According to r²SCAN, an O atom (neighbours Zn at 1.91 Å (which has 3 O), In at 2.07 Å (5 O), In at 2.15 Å (3 O); 2.88 Å from the defect) at an O vacancy holding one H (charge 0; as H on metal; the missing O was bonded to 2 In, 1 Ga and 1 Zn; nearest metals Zn at 2.0 Å, Ga at 2.2 Å, In at 2.6 Å, In at 2.9 Å and Ga at 3.2 Å) in low-density amorphous InGaZnO4 (4.75 g/cm³) (remark: not checked against measurements; a learned potential made the glass; this form is never the stable one in HSE06) has an isotropic ¹⁷O hyperfine coupling of -133 MHz, a principal ¹⁷O hyperfine value (smallest in size) of -124 MHz, a principal ¹⁷O hyperfine value (middle in size) of -124 MHz and a principal ¹⁷O hyperfine value (largest in size) of -151 MHz.